Simulation summary

[HSE06-D3(BJ)//r²SCAN+rVV10 with a CCSD(T) cluster correction] amorphous SiO2 surface bearing 4.1 Si-CH3 groups per square nanometer, etch step (*O)3Si(CH3) + HF(g) + HF(g) → (*O)2SiF(CH3) + *OH + HF(g) (HF breaking the Si-O back bond, with a second HF as the proton's relay), at the Si that starts bonded to O at 1.61, O at 1.64, O at 1.66 and C at 1.84 Å, whose 1.66 Å bond breaks, 1.45 nm² cell (remark: not checked against measurements; a better way to the gas may need less; may include the release of crowding strain; one patch of a glass that a learned potential made; one site of one small amorphous model): desorption energy E_des of the volatile product = 0.31 eV
[rev-vdW-DF2//r²SCAN+rVV10] Si(111) surface with each topmost Si atom bonded to one H atom, etch step (*Si)3Si• + Br2(g) → (*Si)3SiBr + Br(g) (the dangling bond taking Br from Br2), 1.15 nm² cell (remark: not checked against measurements): desorption energy E_des of the volatile product = 0.59 eV